YCoAl$_5$ in P4/mmm, No. 123 was studied in AM05, where its density of states within about 0.2 eV of the Fermi energy equals 0.277 states/eV per atom.